Computed values

α-cristobalite SiO2(101) with 4.9 F per nm², etch step (*O)3SiF + COF2(g) → (*O)2SiF2 + *OCOF (COF2 breaking the Si-O back bond), 1.63 nm² cell / RPBE//r2SCAN+rVV10 (remark: not checked against measurements) / adsorption energy ΔE_ads of the unreacted species (more negative = more strongly bound) 0.12 eV / reaction energy ΔEr (product relative to isolated reactants) 1.12 eV / reaction energy E_rxn of product formation at the best site located, referenced to infinitely separated reactants 1.06 eV
chlorine-covered silicon (001) 2×1 surface, reaction PH3(g) + Cl* → PH2* + HCl(g) (exchange with a surface group; the two bonds swap partners) at a surface Si atom, 2.36 nm² cell / HSE06-D3(BJ)//r2SCAN+rVV10 (remark: not checked against measurements) / E_ads of the unreacted molecule (negative = bound) -0.17 eV / ΔE_rxn from the separated reactants to the separated products 0.34 eV / reaction energy to the adsorbed product state, referenced to the separated reactants, before desorption 0.59 eV
otherwise H-covered Ge(110), reaction SiH3CH3(g) → SiH3* + CH3* (dissociative adsorption) at two bonded surface atoms (bare Ge and bare Ge), 1.36 nm² cell / HSE06-D3(BJ)//r2SCAN+rVV10 with a ωB97M-V cluster correction (remark: not checked against measurements) / E_ads of the unreacted molecule (negative = bound) -0.49 eV / ΔE_rxn from the separated reactants to the product -1.63 eV
clean silicon (001) 2×1 surface with one germanium atom in the nearest like top-layer site not bonded to the site, reaction SiH2Cl2(g) → SiHCl2* + H* (dissociative adsorption) at the two atoms of one dimer (bare Si and bare Si), 2.36 nm² cell / r2SCAN+rVV10 (remark: not checked against measurements) / E_ads of the unreacted molecule (negative = bound) -0.50 eV / ΔE_rxn from the separated reactants to the product -2.37 eV
amorphous Si3N4 with 4.3 NH2 and 4.3 NH per nm², reaction N-H* + Hf(NMe2)4 → N-Hf(NMe2)3* + HNMe2 (first ligand exchange), 1.16 nm² cell / rev-vdW-DF2//r2SCAN+rVV10 (remark: not checked against measurements; a more strongly bound state lies off this path; one patch of a glass that a learned potential made) / E_ads of the unreacted molecule (negative = bound) -0.94 eV
bare (-111) surface of monoclinic ZrO₂, etch step CCl4(g) → CCl3 (near the surface, with no covalent bond to it) + Cl (on 1 Zr), where the CCl3 is held as a cation (CCl4 breaking its C-Cl bond), 1.33 nm² cell / r2SCAN+rVV10 (remark: not checked against measurements) / adsorption energy E_ads prior to reaction, with negative values for exothermic adsorption -0.81 eV / ΔE from the separated reactants to the product 0.13 eV
amorphous HfO₂ (6.7 F nm⁻²), ligand transfer F* + SOCl2 → Cl* + SOFCl, which hands Cl to a top Hf atom (originally bonded to 5 F and 1 O), 1.19 nm² cell / r2SCAN+rVV10 (remark: not checked against measurements; one patch of a glass that a learned potential made; the surface is metastable, as it has a lower form) / adsorption energy E_ads prior to reaction, with negative values for exothermic adsorption -0.94 eV / ΔE_rxn (separated reactants → separated products) 0.19 eV / reaction energy to the adsorbed products, referenced to the separated reactants, excluding desorption -0.10 eV / energy change on desorption of the gaseous product 0.29 eV